Calculations on As1 Ge1 Si1 (space group C2/m) with r2SCAN+rVV10 yield a ρ_calc of 4.10 g/cm3, a ΔE vs. competing phases of 61 meV per atom and a cohesive energy of 3.99 eV per atom.

With r2SCAN, we obtain for Er2 Mg2 Ru1 (space group I4/mmm) a ρ_calc of 6.95 g/cm3 and a Fermi-level density of states of 0.46 per eV per atom.

Calculations on Ni1 Te3 (space group P3̄m1) with r2SCAN+rVV10 yield a ρ_calc of 7.45 g/cm3, a ΔE vs. competing phases of 51 meV per atom, a cohesive energy of 3.24 eV per atom and a Fermi-level density of states of 0.55 per eV per atom.

With PBEsol, we obtain for Au1 O6 Y3 (space group Cmmm) a ρ_calc of 6.58 g/cm3 and a ΔE vs. competing phases of 21 meV per atom.

Calculations on Co1 In1 W2 (space group Cmcm) with r2SCAN yield a ρ_calc of 13.61 g/cm3, a ΔE vs. competing phases of 136 meV per atom, a cohesive energy of 5.63 eV per atom and a Fermi-level density of states of 0.50 per eV per atom.

With r2SCAN+U, we obtain for Ni3Si4O12 (space group P-1) a ρ_calc of 3.58 g/cm3 and a ΔE vs. competing phases of 21 meV per atom.

Calculations on Ge8 Mn9 Pd10 (space group R3m) with r2SCAN yield a ρ_calc of 8.69 g/cm3, a ΔE vs. competing phases of 25 meV per atom, a cohesive energy of 4.14 eV per atom and a Fermi-level density of states of 0.22 per eV per atom.

With r2SCAN, we obtain for gamma-cuprous iodide a ρ_calc of 5.79 g/cm3 and a cohesive energy of 2.77 eV per atom. Experiment gives CuI (F-43m) a density of 5.63 g/cm³ (marshite) and a cohesive energy of 2.65 eV per atom.

Calculations on Fe3Ge (space group Fm-3m) with r2SCAN yield a ρ_calc of 8.40 g/cm3, a ΔE vs. competing phases of 65 meV per atom, a cohesive energy of 4.48 eV per atom and a Fermi-level density of states of 0.70 per eV per atom.

With r2SCAN, we obtain for magnesium bichromate (MgCr₂O₇) (space group Pa3̄) a ρ_calc of 2.46 g/cm3, a ΔE vs. competing phases of 7 meV per atom and a cohesive energy of 4.89 eV per atom.

With r2SCAN, we obtain for N4 O1 Si1 Th1 Y2 (space group Cmc2₁) a ρ_calc of 6.20 g/cm3, a ΔE vs. competing phases of 217 meV per atom and a cohesive energy of 6.50 eV per atom.

Calculations on iron metagermanate (FeGeO₃) (space group C2/m) with r2SCAN yield a ρ_calc of 5.22 g/cm3, a ΔE vs. competing phases of 94 meV per atom and a cohesive energy of 4.99 eV per atom.

With PBEsol, we obtain for PdPtCdSn (space group Cmcm) a ρ_calc of 12.48 g/cm3, a ΔE vs. competing phases of 62 meV per atom and a Fermi-level density of states of 0.30 per eV per atom.

Calculations on Co15 Fe8 Ti8 (space group F4̄3m) with r2SCAN yield a ρ_calc of 7.31 g/cm3, a ΔE vs. competing phases of 53 meV per atom, a cohesive energy of 4.96 eV per atom and a Fermi-level density of states of 0.50 per eV per atom.

Calculations on HfCuSi (space group Pnma) with r2SCAN yield a ρ_calc of 9.98 g/cm3, a ΔE vs. competing phases of -37 meV per atom, a cohesive energy of 5.61 eV per atom and a Fermi-level density of states of 0.39 per eV per atom.

With r2SCAN, we obtain for C8 Ga3 Hg1 Sn1 Ta12 (space group P3m1) a ρ_calc of 13.48 g/cm3, a ΔE vs. competing phases of 35 meV per atom, a cohesive energy of 7.31 eV per atom and a Fermi-level density of states of 0.22 per eV per atom.

Calculations on InSiS3 (space group R-3) with r2SCAN+rVV10 yield a ρ_calc of 3.65 g/cm3, a ΔE vs. competing phases of -4 meV per atom and a cohesive energy of 4.08 eV per atom.

With r2SCAN+U+rVV10, we obtain for copper(I) perrhenate (CuReO₄) (space group P1̄) a ρ_calc of 6.68 g/cm3 and a ΔE vs. competing phases of 33 meV per atom. In experiments on CuReO4 (phase not stated), the density is 5.7 g/cm³.

With r2SCAN, we obtain for Ta6SnC5 (space group P-3m1) a ρ_calc of 13.82 g/cm3, a ΔE vs. competing phases of 66 meV per atom, a cohesive energy of 8.01 eV per atom and a Fermi-level density of states of 0.34 per eV per atom.

Calculations on Y3Ni (space group Cmcm) (no spin) with r2SCAN yield a ρ_calc of 5.00 g/cm3, a cohesive energy of 4.42 eV per atom and a Fermi-level density of states of 1.29 per eV per atom.

With r2SCAN+U, we obtain for delafossite CuCoO₂ (NSP calculation) a ρ_calc of 6.51 g/cm3.

With r2SCAN, we obtain for Ru2Al3 (space group I4/mmm) a ρ_calc of 6.95 g/cm3, a ΔE vs. competing phases of -20 meV per atom, a cohesive energy of 5.44 eV per atom and a Fermi-level density of states of 0.23 per eV per atom.

With r2SCAN, we obtain for monoclinic LaBiOS₂ a ρ_calc of 6.08 g/cm3, a ΔE vs. competing phases of -7 meV per atom and a cohesive energy of 4.94 eV per atom.

With r2SCAN, we obtain for Cu2 Na1 O6 Rb9 (space group C2/m) a ρ_calc of 3.93 g/cm3, a ΔE vs. competing phases of 42 meV per atom and a cohesive energy of 2.91 eV per atom.

With r2SCAN, we obtain for β-thorium chloride a ρ_calc of 4.48 g/cm3, a ΔE vs. competing phases of 10 meV per atom and a cohesive energy of 4.71 eV per atom. Measurements on it find a density of 4.59 g/cm³ (tetragonal) and a cohesive energy of 4.75 eV per atom (heats of formation).

With r2SCAN, we obtain for Ga3 O6 Rh1 (space group P2₁/m) a ρ_calc of 6.30 g/cm3, a ΔE vs. competing phases of 16 meV per atom and a cohesive energy of 4.88 eV per atom.

With r2SCAN, we obtain for Sc2BiAs (space group P4/nmm) a ρ_calc of 6.50 g/cm3, a ΔE vs. competing phases of 61 meV per atom, a cohesive energy of 4.46 eV per atom and a Fermi-level density of states of 0.16 per eV per atom.

Calculations on Ni3 Si1 V2 (space group P6₃/mmc) with r2SCAN yield a ρ_calc of 7.26 g/cm3, a cohesive energy of 5.09 eV per atom and a Fermi-level density of states of 0.459 per eV per atom.

With r2SCAN, we obtain for NbMo2Ga2B4 (space group Immm) a ρ_calc of 7.99 g/cm3, a ΔE vs. competing phases of 21 meV per atom, a cohesive energy of 5.83 eV per atom and a Fermi-level density of states of 0.23 per eV per atom.

With r2SCAN, we obtain for Ga3 Pa1 (space group P6₃/mmc) a ρ_calc of 9.62 g/cm3, a ΔE vs. competing phases of 14 meV per atom, a cohesive energy of 4.11 eV per atom and a Fermi-level density of states of 0.90 per eV per atom.

With r2SCAN, we obtain for Cu2 Ga1 In1 Pb4 (space group Ima2) a ρ_calc of 10.02 g/cm3, a ΔE vs. competing phases of 113 meV per atom, a cohesive energy of 2.98 eV per atom and a Fermi-level density of states of 0.44 per eV per atom.

Calculations on Ge1 Ni8 Sn1 Zn6 (space group C2/m) with r2SCAN yield a ρ_calc of 9.00 g/cm3, a ΔE vs. competing phases of 43 meV per atom, a cohesive energy of 3.53 eV per atom and a Fermi-level density of states of 0.43 per eV per atom.